Computed values

formula & case & functional & remark & result \\
\hline
B diffusion along the Σ5 (210)[001] symmetric tilt grain boundary in fcc Ir & - & DFT (r2SCAN) & this method missed its lab check & migration barrier of the interstitial B (along [001]) 1.54 eV; migration barrier of the interstitial B (along [1-20]) 2.02 eV \\
B diffusion along the coherent interface of Rh(111) with Ru(0001) & 1:1 surface cells in registry, relative rotation 0°, ruthenium strained by -0.6% and -0.6% & DFT (r2SCAN) & this method missed its lab check; an idealized interface & migration barrier of the interstitial B (along [-101]) 2.08 eV; migration barrier of the interstitial B (along [1-21]) 2.08 eV \\